Calculated properties

crystal & system & theory & remark & dopant or impurity segregation energy, bulk Cu substitutional site as zero (negative if trapped) [eV] \\
\hline
Co segregant at the N-terminated Cu(111)/WC-type TaN(0001) coincidence interface & solute on the most compressed Cu site, one per 0.66 nm², 4:3 cell match, 30° rotation, TaN strain -0.6% and -0.6% & r2SCAN & not checked against measurements; an idealized interface, with no sites tried inside the TaN & -0.04 \\
Co at the Cu(001)/TiN(001) coincidence interface & substituting for Cu 0.9 Å from the interface plane, one solute atom per 0.83 nm², matched at 13:9 surface cells, rotated by 33.7°, TiN strained by 1.5% and 1.5% & r2SCAN & not checked against measurements; an idealized interface, with no sites tried inside the TiN & -0.31 \\